{"formula": "elementary step cyclo[C(C(C)(CH₂))CH(O)CHC(C)CHCH]* -> cyclo[C(C(C)(CH₂))CH(O)CC(C)CHCH]* + H* on the Ru(0001) surface", "xc": "harmonic transition-state theory on rev-vdW-DF2", "remark": "this method missed its lab check on barriers", "decadic logarithm of the forward rate coefficient in s⁻¹ at 200 °C": 0.0, "decadic logarithm of the forward rate coefficient in s⁻¹ at 300 °C": 2.4, "decadic logarithm of the forward rate coefficient in s⁻¹ at 400 °C": 4.2, "log10 kb (s⁻¹ per site, unit coverages) at 300 °C": 8.5}
{"formula": "surface reaction MoO₂(CH₃)Br(ads) + H(ads) → MoO₂Br(ads) + CH₄(ads) on Mo(111)", "xc": "harmonic transition-state theory on optB88-vdW//rev-vdW-DF2", "remark": "the same calculation in rev-vdW-DF2 missed its lab check on barriers", "log10 of the forward reaction rate per site in s⁻¹ at unit coverages and 200 °C": 4.1, "log10 of the forward reaction rate per site in s⁻¹ at unit coverages and 300 °C": 5.8, "log10 of the forward reaction rate per site in s⁻¹ at unit coverages and 400 °C": 7.0, "log10 kb (s⁻¹ per site, unit coverages) at 300 °C": 4.3}
{"formula": "the reaction MoBr4* + SiH3* → MoBr3* + SiH3Br* on Si-terminated Mo3Si(110)", "xc": "harmonic transition-state theory on r2SCAN+rVV10//rev-vdW-DF2", "remark": "the same calculation in rev-vdW-DF2 missed its lab check on barriers; only an estimate, as no saddle converged", "log10 of the forward reaction rate per site in s⁻¹ at unit coverages and 200 °C": 2.6, "log10 of the forward reaction rate per site in s⁻¹ at unit coverages and 300 °C": 4.5, "log10 of the forward reaction rate per site in s⁻¹ at unit coverages and 400 °C": 5.8, "log10 kb (s⁻¹ per site, unit coverages) at 300 °C": -0.2}
{"formula": "reaction Rh(hfac)* → Rh* + hfac* on Rh(111)", "case": "hfac: hexafluoroacetylacetonate", "xc": "harmonic transition-state theory on rev-vdW-DF2", "remark": "this method missed its lab check on barriers", "decadic logarithm of the forward rate coefficient in s⁻¹ at 200 °C": 8.2, "decadic logarithm of the forward rate coefficient in s⁻¹ at 300 °C": 8.9, "decadic logarithm of the forward rate coefficient in s⁻¹ at 400 °C": 9.4, "log10 kb (s⁻¹ per site, unit coverages) at 300 °C": 10.1}
{"formula": "CH₃CH(CH₃)NCHCNC(CH₂)CH₂(ads) → CH₃CH(CH₂)NCHCNC(CH₂)CH₂(ads) + H(ads) on the Ni(111) surface", "xc": "harmonic transition-state theory on rev-vdW-DF2", "remark": "this method missed its lab check on barriers", "decadic logarithm of the forward rate coefficient in s⁻¹ at 200 °C": 5.8, "decadic logarithm of the forward rate coefficient in s⁻¹ at 300 °C": 6.9, "decadic logarithm of the forward rate coefficient in s⁻¹ at 400 °C": 7.8, "log10 kb (s⁻¹ per site, unit coverages) at 300 °C": 7.6}
{"formula": "reaction Al(CH3)3F* → Al(CH3)3* + F* on Al-terminated RuAl(100) precovered with 16.7 F per nm²", "case": "A = 1.07 nm²", "xc": "harmonic transition-state theory on r2SCAN+rVV10//rev-vdW-DF2", "remark": "the same calculation in rev-vdW-DF2 missed its lab check on clean surfaces' barriers; the surface itself rearranges; an adsorbed state may be short-lived; the barrier may be far too high, as the path may not begin at the reactant's lowest pose; the saddle has no imaginary mode on a rigid slab; the layer rearranges into a higher form than its reference, and a lower one may exist; the search may have missed a lower arrangement of the layer", "decadic logarithm of the forward rate coefficient in s⁻¹ at 200 °C": 5.0, "decadic logarithm of the forward rate coefficient in s⁻¹ at 300 °C": 6.2, "decadic logarithm of the forward rate coefficient in s⁻¹ at 400 °C": 7.1, "log10 kb (s⁻¹ per site, unit coverages) at 300 °C": 6.3}
{"formula": "CH₂OH(ads) → CHOH(ads) + H(ads) on the Ir(211) surface", "xc": "harmonic transition-state theory on RPBE//rev-vdW-DF2", "remark": "no saddle, as the path falls straight to the products", "decadic logarithm of the forward rate coefficient in s⁻¹ at 200 °C": 12.4, "decadic logarithm of the forward rate coefficient in s⁻¹ at 300 °C": 12.5, "decadic logarithm of the forward rate coefficient in s⁻¹ at 400 °C": 12.5, "log10 kb (s⁻¹ per site, unit coverages) at 300 °C": 6.1}
{"formula": "the reaction Al(CH3CH(CH2)CH3)2F* → Al(CH3CH(CH2)CH3)F* + CH3CH(CH2)CH3* on Al-terminated Al3Ta(110)", "xc": "harmonic transition-state theory on optB88-vdW//rev-vdW-DF2", "remark": "the same calculation in rev-vdW-DF2 missed its lab check on barriers", "decadic logarithm of the forward rate coefficient in s⁻¹ at 200 °C": 7.7, "decadic logarithm of the forward rate coefficient in s⁻¹ at 300 °C": 8.7, "decadic logarithm of the forward rate coefficient in s⁻¹ at 400 °C": 9.5, "log10 kb (s⁻¹ per site, unit coverages) at 300 °C": 9.8, "log₁₀ of the surface reaction probability per collision from the gas phase at 300 °C": 0.0}